Simulation summary

[PET-OMat-S (machine-learned potential)] Lu2ZrO5 (Cmcm, no. 63): volume per atom = 15.0 A^3/atom
[DFT-HSE06] CaGe2O5 (P-1), Hf substituting for Ca, 1 in 4: theoretical largest spacing between adjacent energy levels near the Fermi level = 3.001 eV, theoretical ε(lowest unoccupied) − ε(highest occupied) = 3.001 eV
[DFT-HSE06] VIr7 (Fm-3m, no. 225), neutral iridium vacancy defect (next to 12 Ir), 32-atom cell, Ir-rich (remark: doubtful: it includes the strain energy of another functional's geometry): formation energy = 2.34 eV
[DFT-PBEsol] Zr6CuAs2 (P-62m, no. 189) (remark: without LO-TO splitting): ω_max(Γ) = 243 1/cm
[DFT-PBEsol] Ti2Co2In (P4/mbm, no. 127): E_form = -0.35 eV per atom
[mTASK] CrTeSe4 (P2/m, no. 10): total magnetic moment per atom = 0.36 Bohr magnetons per atom
[DFT-r2SCAN] HfZrC (P3m1, no. 156): unit cell dimension a = 3.304 Å, lattice parameter c = 5.380 Å, crystal density = 9.199 g cm⁻³, mean nearest-neighbour distance = 2.282 Å, shortest interatomic distance = 2.271 Å
[DFT-r2SCAN] Ti3Ag3S8 (R-3m, no. 166), neutral sulfur vacancy defect (next to 1 Ag and 3 Ti), 28-atom cell: average outward relaxation of the first-neighbor shell around the defect = 0.365 Å, maximum host-atom displacement = 0.655 Å
[DFT-HSE06] YGaO3 (C2/c), neutral Ga-on-Y antisite (site 1 of 2), 40-atom cell: average outward relaxation of the first-neighbor shell around the defect = -0.177 Å, maximum host-atom displacement = 0.209 Å
[DFT-HSE06] La4AuBr5 (C2/m, no. 12), iodine replacing bromine (site 2 of 3), 1 in 15: density of states within about 0.4 eV of the Fermi energy = 0.398 states/eV per atom
[DFT-r2SCAN] HfWTi2O8 (Cmmm, no. 65), (0 1 0) surface plane, 10.0 Å film: density of states within about 0.2 eV of the Fermi energy = 0.626 states/eV per atom
[DFT-r2SCAN] Mn2AsSb (P-6m2), (11-20) surface, 7.5 Å film: work function φ = 4.61 eV
[r²SCAN+rVV10] CaAgRhH6 (F-43m, no. 216): theoretical largest spacing between adjacent energy levels near the Fermi level = 2.478 eV, theoretical ε(lowest unoccupied) − ε(highest occupied) = 2.478 eV
[r²SCAN+D3(BJ)-ATM] CdSnO3 (Pnma), (100) surface, 11.2 Å film: ionization energy = 6.67 eV
[DFT-PBEsol] V3S4 (C2/m), (010) surface, 7.9 Å film (remark: not the ground state): theoretical energy band gap = 0.00 eV
[DFT-HSE06] Cu3Si2 (R-3m), (10-11) surface, 4.6 Å film (remark: doubtful: it includes the strain energy of another functional's geometry): surface energy σ = 1.01 J/m2
[DFT-r2SCAN] Li2CaAg2As2 (R-3m): density of states within about 0.2 eV of the Fermi energy = 0.072 states/eV per atom
[DFT-r2SCAN] InGa5P2As4 (Cm, no. 8): theoretical largest spacing between adjacent energy levels near the Fermi level = 0.997 eV, theoretical ε(lowest unoccupied) − ε(highest occupied) = 0.997 eV
[DFT-PBEsol] VPd2Cu (P4/mmm, no. 123), (1 1 0) surface plane, 5.8 Å film: work function φ = 4.82 eV
[DFT-PBEsol] CrN2 (chromium dinitride) (P-6m2, no. 187), (11-20) surface plane, 9.4 Å film: work function φ = 3.49 eV
[r²SCAN+rVV10] wolframite-type scandium tantalate, lutetium replacing tantalum, 1 in 4: energy of substitution = 4.40 eV
[DFT-r2SCAN] Rh (rhodium) (R-3m, no. 166): unit cell dimension a = 2.690 Å, lattice parameter c = 19.75 Å, crystal density = 12.43 g cm⁻³, mean nearest-neighbour distance = 2.678 Å, shortest interatomic distance = 2.678 Å [measured: Rh (Fm-3m): density 12.44 g/cm³ (at STP)]
[DFT-PBEsol] LaNiGa (P6_3/mmc, no. 194): min. optical phonon freq. at Γ (imag. as negative) = 69.13 1/cm
[SevenNet-l3i5+D3(BJ) (machine-learned potential)] Cs3AuO (cesium auride oxide) (P6_3/mmc, no. 194): E_form = -0.75 eV per atom
[r²SCAN+D3(BJ)] CdZn4S5 (Imm2), (100) surface, 7.7 Å film: ionization energy = 6.30 eV
[r²SCAN+SOC] HfTi7Zn4N4 (Aem2), far pair (remark: doubtful: it includes the strain energy of another functional's geometry): E_int of the pair (< 0 for attraction) = 0.001 eV
[DFT (LDA)] L12 TiAl3 (Pm-3m), Mo substituting for Al, 1 in 24 (remark: doubtful: it includes the strain energy of another functional's geometry): energy of substitution = -0.03 eV
[DFT-r2SCAN] YCuF6 (R-3): unit cell dimension a = 5.180 Å, lattice parameter c = 14.19 Å
[r²SCAN+rVV10] rhombohedral BiAlO3 (R3c, no. 161), chromium replacing aluminum, 1 in 8: M_tot per cell = 3 μB, maximum local spin moment = 2.510 μB
[DFT-r2SCAN] YPt5Al2 (I4/mmm), (100) surface, 10.2 Å film: work function φ = 4.54 eV
[DFT-r2SCAN] Rh3AuZn4 (Pmmm, no. 47): density of states within about 0.4 eV of the Fermi energy = 0.321 states/eV per atom
[DFT-HSE06] ScBi3S6 (P21/m), (010) surface, 7.7 Å film: theoretical energy band gap = 1.91 eV